Calculated properties

Compound  Symmetry  System  Theory  Result
K3SbTe4  I-43m  -  PBE+D4  lowest zone-center optical phonon frequency (negative if imaginary) 28.68 cm⁻¹
AuBr (aurous bromide)  -  2D form, +1.5% uniaxial strain in its plane, at right angles to a shortest lattice vector  PBEsol  total energy per atom referenced to zero strain 0.229 meV per atom; in-plane uniaxial stress (+ tensile, − compressive) 0.124 N/m